Calculated properties

TASK gives near-interface V_O, amorphous HfO₂ on 1L MoS₂ (4.3 Å into the amorphous HfO2 from interface 2, at a site bonded to 4 Hf) (remark: one site in one model; shallow levels aren't counted; includes a wider rearrangement of the stack; a lower structure may be missing) a stable charge across the gap of monolayer MoS2 of 2 e.